Computed values

- CaMg2Ag3 (P4/mmm): r2SCAN states at the Fermi level per eV per atom of its element (Ca 3d) 0.57, states at the Fermi level per eV per atom of its element (Ag 4d) 0.027